Simulation summary

Q: What does r2SCAN+rVV10 give for initially bare a-HfO<sub>2</sub> after replacement of 7.5 O/nm² with F (2 F per O replaced) (1.20 nm² supercell) (remark: a rebuilt layer, which a real surface needn't reach; one patch of a glass that a learned potential made; the slab may be too thin)?
A: The E<sub>v</sub> of the slab's upper half relative to E<sub>vac</sub> is -8.88 eV and the local LUMO energy in the slab's upper half (vacuum level as zero) is -4.28 eV.

Task: estimate the HSE06//r2SCAN+rVV10 result for α-Al<sub>2</sub>O<sub>3</sub>(0001) (initially bare) at a coverage of 7.3 HCl/nm² (1.37 nm² supercell) (remark: a rebuilt layer, which a real surface needn't reach).
Answer: E<sub>v</sub> of the slab's upper half relative to E<sub>vac</sub> -8.96 eV and local LUMO energy in the slab's upper half (vacuum level as zero) -2.39 eV

Task: estimate the r2SCAN+rVV10 result for AlN(10-10), with one OH on each top Al and one H on each top N, after adsorbing 2.2 HF per nm² (0.93 nm² cell) (remark: a rebuilt layer, which a real surface needn't reach; the starting surface has a lower form).
Answer: E<sub>v</sub> of the slab's upper half relative to E<sub>vac</sub> -6.08 eV and local LUMO energy in the slab's upper half (vacuum level as zero) -1.12 eV

Task: estimate the HSE06//r2SCAN+rVV10 result for originally adsorbate-free β-Si<sub>3</sub>N<sub>4</sub>(10-10) with 0.8 × 10¹⁴ N atoms/cm² each replaced by 3 F (1.32 nm² supercell) (remark: a rebuilt layer, which a real surface needn't reach).
Answer: E<sub>v</sub> of the slab's upper half relative to E<sub>vac</sub> -7.21 eV and local LUMO energy in the slab's upper half (vacuum level as zero) -2.87 eV

Q: What does r2SCAN+rVV10 give for a slab of GaN(0001) passivated with OH on ¾ of its uppermost Ga atoms and H<sub>2</sub>O on the remaining ¼, at an added HF coverage of 7.6 per nm² (1.05 nm² supercell) (remark: a rebuilt layer, which a real surface needn't reach; the polar slab has an unscreened field; the starting surface has a lower form)?
A: The E<sub>v</sub> of the slab's upper half relative to E<sub>vac</sub> is -7.43 eV and the local LUMO energy in the slab's upper half (vacuum level as zero) is -3.82 eV.

Q: What does r2SCAN+rVV10 give for initially bare Si0.5Ge0.5(100), with buckled dimers (p(2×2)), after adsorbing 4.9 HCl per nm² (1.23 nm² supercell) (remark: a rebuilt layer, which a real surface needn't reach; one random arrangement of the alloy; this method missed its lab check on level shifts)?
A: The E<sub>v</sub> of the slab's upper half relative to E<sub>vac</sub> is -5.66 eV and the local LUMO energy in the slab's upper half (vacuum level as zero) is -4.11 eV.